Simulation summary

| crystal | system | functional | d(Cl–H) at the TS (bond formed) [angstrom] | transition-state interatomic distance of the Ge–H bond broken in the reaction [angstrom] | transition-state interatomic distance of the Ge–Cl bond broken in the reaction [angstrom] | minimum possible magnitude of the imaginary frequency at the saddle point [cm-1] |
|---|---|---|---|---|---|---|
| Ge(001)-(2×1), bare except at the reaction site | reaction Cl* + H* → HCl(g) (recombinative desorption) at facing atoms of two dimer rows (Ge-Cl and Ge-H), lateral cell area of 2.56 nm² | r2SCAN+rVV10 | 1.53 | 1.91 | 2.73 | 411 |